At the r2SCAN level, ZrNi2Ge (P21/c, No. 14) shows an E_form of -0.6 eV/atom.

According to r2SCAN+rVV10, ZrNbTe4 (C2/m) has an E_form of -0.8 eV/atom.

According to r2SCAN, HfRb2S3 (Pnma, No. 62) has an E_form of -1.7 eV/atom.

At the r2SCAN level, Ta5Si3N (P63/mcm, No. 193) shows an E_form of -0.7 eV/atom.

Measurements on GaAgTe2 (I-42d) find a formation enthalpy of -140.2 kJ/mol. At the r2SCANh level, chalcopyrite GaAgTe2 shows an E_form of -0.4 eV/atom.

At the r2SCAN level, LaSrN4 (C2, No. 5) shows an E_form of -0.8 eV/atom.

According to r2SCAN, zircon-type CrSmO4 has an E_form of -2.8 eV/atom.

At the r2SCAN level, GaMgY (P-62m, No. 189) shows an E_form of -0.6 eV/atom.